Simulation summary

With HSE06@PBE, we obtain for a sheet of TlI (Cmcm) (1 layer) an ionization potential of 5.69 eV. Experiment gives TlI (Cmcm) an ionisation energy of 5.6 eV (p-type). With PBE+D3(BJ), we obtain for an ultrathin sheet of Sb2 Se1 Te2 (R3m, rhombohedral) (2 layers) (remark: doubtful) an ionization potential of 5.27 eV. Calculations on the Ge3 Si1 Sn2(11-20) surface (P3m1, trigonal) (4.2 Å film, hydrogen-capped) with PBE+D3 yield an ionization potential of 4.68 eV. With DFT (PBE), we obtain for the yttrium orthotantalate(001) surface (P2_1, monoclinic) (10.8 Å film) an ionization potential of 3.55 eV. With DFT (PBEsol), we obtain for the ordered GaP0.2As0.8(11-20) surface (R3m, rhombohedral) (4.0 Å film) an ionization potential of 5.29 eV. Calculations on the ordered Ge0.25Si0.75(001) surface (Cmcm, orthorhombic) (7.8 Å film, hydrogen-capped) with DFT (PBEsol) yield an ionization potential of 4.66 eV. Calculations on a neutral Se vacancy (V(Se)) in a sheet of gallium monoselenide (64-atom cell) with DFT (PBE) yield an ionization potential of 5.51 eV. With PBE+D3(BJ), we obtain for a sheet of WMoSe4 (Pmma) (3 layers) an ionization potential of 4.91 eV. With DFT (PBE), we obtain for the ilmenite-type lithium metaniobate(10-11) surface (17.3 Å film) an ionization potential of 7.41 eV. With DFT (PBEsol), we obtain for the ordered In0.5Ga0.5N(010) surface (Cm, monoclinic) (5.0 Å film) an ionization potential of 5.39 eV. Calculations on the (010) surface of HfTiO4 (P21212) (7.6 Å film) with PBE+U yield an ionization potential of 6.31 eV. With DFT (PBE), we obtain for the ordered Sc0.5Al0.5N(11-20) surface (P3m1, trigonal) (6.7 Å film) an ionization potential of 4.16 eV.